DFT results

transition-state theory on r²SCAN+rVV10 run on amorphous RuO2 film on Ru(0001) bearing 3.8 OH/nm² (model of the native oxide on Ru), reaction HfCl4 → HfCl3* + Cl* at a full inhibitor layer of aniline (bound by aniline + OH* → C6H6N* + H2O; 3.8 per nm²), less one molecule per cell,, 1.57 nm² cell, gas at 10 Pa (remark: not checked against measurements; an upper limit; one patch of a glass that a learned potential made; with estimated vibrations) finished: lg of the reactive collision probability at the surface at 250 °C = 0.0
transition-state theory with Eckart tunneling on ωB97M-V//ωB97X-D3(BJ) run on the gas-phase reaction Al(CH3CH(CH3)O)(CH3)2 + cyclo[NHSiH2NHSiH2] → Al(NHSiH2NHSiH2CH3)(CH3CH(CH3)O)(CH3), second reactant: a molecular model of a silazane ring of two Si; surface modeled: silicon nitride (remark: not checked against measurements; a structure keeps a stray imaginary mode; overstated, as the saddle lies below the reactants) finished: log₁₀ reaction probability per collision (100 °C, high-pressure limit) = -4.5, log₁₀ reaction probability per collision (200 °C, high-pressure limit) = -5.1, log₁₀ reaction probability per collision (300 °C, high-pressure limit) = -5.5, log₁₀ reaction probability per collision (400 °C, high-pressure limit) = -5.7
transition-state theory with Eckart tunneling on ωB97M-V//ωB97X-D3(BJ) run on gas-phase ligand exchange Cu(dmap)2 + AlH3 → CuH(dmap) + AlH2(dmap), dmap: 1-dimethylamino-2-propoxide (remark: not checked against measurements; in ωB97M-V at 300 °C it's limited by collisions, so only an upper bound; overstated, as the saddle lies below the reactants; the pair may be trapped as a complex) finished: log₁₀ reaction probability per collision (100 °C, high-pressure limit) = 0.0, log₁₀ reaction probability per collision (200 °C, high-pressure limit) = 0.0, log₁₀ reaction probability per collision (300 °C, high-pressure limit) = 0.0, log₁₀ reaction probability per collision (400 °C, high-pressure limit) = 0.0
transition-state theory with Eckart tunneling on ωB97M-V//ωB97X-D3(BJ) run on gas-phase abstraction Co(tmeda)Cl2 + SiH3 → Co(tmeda)Cl + SiH3Cl, tmeda: tetramethylethylenediamine (remark: not checked against measurements; in ωB97M-V at 300 °C it's limited by collisions, so only an upper bound; overstated, as the saddle lies below the reactants) finished: log₁₀ reaction probability per collision (100 °C, high-pressure limit) = 0.0, log₁₀ reaction probability per collision (200 °C, high-pressure limit) = 0.0, log₁₀ reaction probability per collision (300 °C, high-pressure limit) = -0.2, log₁₀ reaction probability per collision (400 °C, high-pressure limit) = -0.6
transition-state theory with Eckart tunneling on ωB97M-V//ωB97X-D3(BJ) run on bimolecular gas-phase abstraction step SiH3 + HfF4 → SiH3F + HfF3 (remark: not checked against measurements; strong spin-orbit coupling is left out) finished: log₁₀ reaction probability per collision (100 °C, high-pressure limit) = -9.2, log₁₀ reaction probability per collision (200 °C, high-pressure limit) = -8.0, log₁₀ reaction probability per collision (300 °C, high-pressure limit) = -7.2, log₁₀ reaction probability per collision (400 °C, high-pressure limit) = -6.6
transition-state theory with Eckart tunneling on ωB97M-V//ωB97X-D3(BJ) run on gas-phase ligand exchange between ZrCl4 and Si2H6 to form ZrHCl3 and SiH3SiH2Cl (remark: not checked against measurements) finished: log₁₀ reaction probability per collision (100 °C, high-pressure limit) = -20.7, log₁₀ reaction probability per collision (200 °C, high-pressure limit) = -17.4, log₁₀ reaction probability per collision (300 °C, high-pressure limit) = -15.2, log₁₀ reaction probability per collision (400 °C, high-pressure limit) = -13.6
transition-state theory with Eckart tunneling on ωB97M-V//ωB97X-D3(BJ) run on gas-phase reaction HN(CH3)2 + cyclo[OSiH2OSiH2OSiH2OSiH2] → CH3N(CH3)SiH2OSiH2OSiH2OSiH2OH, second reactant: a molecular model of a siloxane ring of four Si; surface modeled: silica (remark: not checked against measurements) finished: log₁₀ reaction probability per collision (100 °C, high-pressure limit) = -18.3, log₁₀ reaction probability per collision (200 °C, high-pressure limit) = -15.7, log₁₀ reaction probability per collision (300 °C, high-pressure limit) = -13.9, log₁₀ reaction probability per collision (400 °C, high-pressure limit) = -12.7
transition-state theory on rev-vdW-DF2//r²SCAN+rVV10 run on clean NiSi(010) (Pnma setting, b the shortest axis), reaction MoCl5 → MoCl4* + Cl* at a full inhibitor layer of (dimethylamino)trimethylsilane (bound by SiMe3(NMe2) → SiC5H14N* + ½ H2; 0.9 per nm²), 1.13 nm² cell, gas at 10 Pa (remark: not checked against measurements; an unconfirmed saddle; the slab has a lower form; with estimated vibrations) finished: lg of the reactive collision probability at the surface at 400 °C = 0.0
transition-state theory on r²SCAN+rVV10 run on Mo (110), bare, reaction MoCl5 → MoCl4* + Cl* at a full inhibitor layer of (dimethylamino)trimethylsilane (bound by SiMe3(NMe2) → SiC5H14N* + ½ H2; 2.0 per nm²), less one molecule per cell,, 1.54 nm² cell, gas at 10 Pa (remark: not checked against measurements; an upper limit; with estimated vibrations) finished: lg of the reactive collision probability at the surface at 400 °C = 0.0
transition-state theory with Eckart tunneling on ωB97M-V//ωB97X-D3(BJ) run on gas-phase conversion of MoO2Cl2 to MoO2(CH3O)Cl via protonolysis by CH3OH with release of HCl (remark: this method missed its lab check on rates) finished: log₁₀ reaction probability per collision (100 °C, high-pressure limit) = -9.0, log₁₀ reaction probability per collision (200 °C, high-pressure limit) = -8.2, log₁₀ reaction probability per collision (300 °C, high-pressure limit) = -7.6, log₁₀ reaction probability per collision (400 °C, high-pressure limit) = -7.2
transition-state theory on optB88-vdW//r²SCAN+rVV10 run on Pt (111), bare, reaction MoOCl4 → MoOCl3* + Cl*, 1.07 nm² cell, gas at 10 Pa (remark: r2SCAN+rVV10 missed its lab check on sticking probabilities; an upper limit; its electronic state is in doubt; no saddle was found) finished: lg of the reactive collision probability at the surface at 250 °C = 0.0
transition-state theory with Eckart tunneling on ωB97M-V//ωB97X-D3(BJ) run on gas-phase oxidative addition of CH3CH2I to Ru(dmbd)(CO)2 to give Ru(C2H5)(dmbd)I(CO)2, dmbd: 2,3-dimethylbutadiene (remark: this method missed its lab check on rates; may be far slower at low pressure; backside and radical paths weren't searched) finished: log₁₀ reaction probability per collision (100 °C, high-pressure limit) = -14.7, log₁₀ reaction probability per collision (200 °C, high-pressure limit) = -13.0, log₁₀ reaction probability per collision (300 °C, high-pressure limit) = -11.9, log₁₀ reaction probability per collision (400 °C, high-pressure limit) = -11.1
transition-state theory with Eckart tunneling on ωB97M-V//ωB97X-D3(BJ) run on Ni(PF3)3 + SiH4 → NiH(SiH3)(PF3)3 (gas phase, oxidative addition) (remark: this method missed its lab check on rates; part of the path wasn't followed, so the barrier may be higher; needs a change of spin, so may be far slower; may be far slower at low pressure; a path in another spin may be far faster) finished: log10 of the reactive fraction of collisions (spin-triplet route, 100 °C, infinite-pressure limit) = -28.9, log10 of the reactive fraction of collisions (spin-triplet route, 200 °C, infinite-pressure limit) = -23.4, log10 of the reactive fraction of collisions (spin-triplet route, 300 °C, infinite-pressure limit) = -19.9, log10 of the reactive fraction of collisions (spin-triplet route, 400 °C, infinite-pressure limit) = -17.3
transition-state theory with Eckart tunneling on ωB97M-V//ωB97X-D3(BJ) run on gas-phase reaction Hf(CH3)2Cp2 + SiH(NH2)3 → HfH(CH3)Cp2 + Si(CH3)(NH2)3, second reactant: a molecular model of a hydride on nitride; surface modeled: silicon nitride (remark: not checked against measurements) finished: log₁₀ reaction probability per collision (100 °C, high-pressure limit) = -19.0, log₁₀ reaction probability per collision (200 °C, high-pressure limit) = -16.7, log₁₀ reaction probability per collision (300 °C, high-pressure limit) = -15.2, log₁₀ reaction probability per collision (400 °C, high-pressure limit) = -14.1
transition-state theory with Eckart tunneling on ωB97M-V//ωB97X-D3(BJ) run on the gas-phase insertion SiCl4 + SiH2 → SiH2ClSiCl3 (remark: this method missed its lab check on rates; overstated, as the saddle lies below the reactants; may be far slower at low pressure) finished: log₁₀ reaction probability per collision (100 °C, high-pressure limit) = -3.9, log₁₀ reaction probability per collision (200 °C, high-pressure limit) = -3.9, log₁₀ reaction probability per collision (300 °C, high-pressure limit) = -3.9, log₁₀ reaction probability per collision (400 °C, high-pressure limit) = -3.9
transition-state theory with Eckart tunneling on ωB97M-V//ωB97X-D3(BJ) run on gas-phase ligand exchange Cu(iPr-amd) + Al(CH3)2Cl → CuCl + Al(iPr-amd)(CH3)2, iPr-amd: N,N'-diisopropylacetamidinate (remark: not checked against measurements; in ωB97M-V at 300 °C it's limited by collisions, so only an upper bound; overstated, as the saddle lies below the reactants; the pair may be trapped as a complex) finished: log₁₀ reaction probability per collision (100 °C, high-pressure limit) = 0.0, log₁₀ reaction probability per collision (200 °C, high-pressure limit) = 0.0, log₁₀ reaction probability per collision (300 °C, high-pressure limit) = 0.0, log₁₀ reaction probability per collision (400 °C, high-pressure limit) = 0.0